First-principles data

NO adsorbed on the clean Cu(100) surface (coverage 0.99 per nm², intact) was studied in RPBE, where its shortest N(adsorbate)-Cu(surface) bond length equals 2.15 angstrom. Within r²SCAN+rVV10, NF₃ adsorbed on the clean Cu₂O(111) surface (coverage 0.81 per nm², intact) (remark: at best metastable, as a reacted form is lower in r2SCAN+rVV10) is found to have a shortest N(adsorbate)-Cu(surface) bond length of 1.92 angstrom and a largest change in F-N bond length on adsorption of 0.006 angstrom.